Computed values

- InMnF3 [C2/m, no. 12], (100) slab, t_film = 21.6 Å: r2SCAN+rVV10 (remark: not the ground state) magnetization M 1.00 Bohr magnetons per atom
- RuCo2Ni [P-6m2, no. 187], (11-20) slab, t_film = 6.4 Å: PBEsol magnetization M 1.02 Bohr magnetons per atom
- perovskite YRuO3: PBEsol magnetization M 0.18 Bohr magnetons per atom
- Cr2Rh3Zn [P4/mmm], (110) surface, 6.3 Å film: HSE06 magnetization M 1.08 Bohr magnetons per atom
- MnAuAg [I4mm], (110) surface, 4.7 Å film: LDA magnetization M 1.44 Bohr magnetons per atom
- Cr2HfVN4 [R3m]: SOGGA magnetization M 0.66 Bohr magnetons per atom
- zircon-type holmium orthoarsenate: r2SCAN magnetization M 0.67 Bohr magnetons per atom
- Pt2CoNi3Cu6 [Cm, no. 8]: PBEsol magnetization M 0.20 Bohr magnetons per atom